First-principles data

At the PBEsol level, a single Mo adatom on Ru(10-10) shows a ΔE for adatom–surface atom exchange of -0.137 eV.
According to r2SCAN+rVV10, Cu adatom (single) on Cu(100), top layer Cu_3Zn in composition (remark: the added element's arrangement is assumed) has a ΔE for adatom–surface atom exchange of -0.282 eV.
At the r2SCAN+rVV10 level, a single Cu adatom on Al(111) shows a ΔE for adatom–surface atom exchange of -0.345 eV.
According to RPBE, an isolated Mo adatom on Co(0001) whose top layer contains Ga at a fraction of 1/4 (remark: the added element's arrangement is assumed) has a ΔE for adatom–surface atom exchange of -1.155 eV.
At the PBEsol level, an isolated Ir adatom on W(211) shows a ΔE for adatom–surface atom exchange of 0.609 eV.